Computed values

1. NiCs$_3$O$_3$ (Amm2, #38): r²SCAN net magnetic moment μ 0.00 μ_B/atom
2. Rb2AuSn (I-42m): HSE calculated electronic band gap 0.92 eV
3. ZnCaSrN$_2$ (I4mm, #107): r²SCAN E$_{form}$ -0.76 eV atom⁻¹
4. La$_2$CCl$_2$ (P$\bar{3}$m1, #164): GGA-PBE atomic volume 28.9 Å^3/atom
5. V4C3 (C2/c): r²SCAN modulus of rigidity (G) 166 GPa, Young's modulus 401 GPa
6. LiEuAs (Pnma): r2SCAN+rVV10 modulus of rigidity (G) 35.1 GPa, Young's modulus 84 GPa
7. NaBiCl4 (I41/a): HSE calculated electronic band gap 4.48 eV
8. VTlCl$_3$ (P6$_3$/mmc, #194): r2SCANh highest magnetic moment on any atom 2.42 μB, μ_0M_s 0.00 T, magnetic energy difference ΔE = E$_{other}$ − E$_{FM}$ (lowest-energy other order) -131 meV per magnetic atom
9. Li10Pd3Si2 (Cm): r2SCAN+rVV10 E$_{form}$ -0.35 eV atom⁻¹
10. ZnLaCsTe$_3$ (Cmcm, #63): r²SCAN E$_{form}$ -1.38 eV atom⁻¹
11. VBe$_2$F$_6$ (P$\bar{1}$, #2): r2SCAN+U highest magnetic moment on any atom 2.18 μB, μ_0M_s 0.00 T, magnetic energy difference ΔE = E$_{other}$ − E$_{FM}$ (lowest-energy other order) -113 meV per magnetic atom
12. Re$_4$GdGeSi (Amm2, #38): r²SCAN highest magnetic moment on any atom 7.07 μB, μ_0M_s 0.00 T, magnitude of the spin polarization at the Fermi level 0.0 %, magnetic energy difference ΔE = E$_{other}$ − E$_{FM}$ (lowest-energy other order) -3 meV per magnetic atom
13. CdBaSi (P$\bar{6}$m2, #187): isotropic Eliashberg theory in PBEsol isotropic Eliashberg T$_c$ 0.2 K
14. Ni$_8$Cs$_9$O$_{17}$ (P$\bar{1}$, #2): r²SCAN mass per unit volume 4.22 g/cc, energy above the convex hull of competing phases 13 meV atom⁻¹, cohesive energy 4.00 eV atom⁻¹
15. HgLi$_2$Cl$_4$ (I$\bar{4}$2m, #121): HSEsol calculated electronic band gap 4.41 eV
16. MnBaSbP (P4/nmm, #129): r²SCAN mass per unit volume 5.33 g/cc, energy above the convex hull of competing phases 54 meV atom⁻¹, cohesive energy 3.74 eV atom⁻¹, total DOS at the Fermi energy 0.06 per eV per atom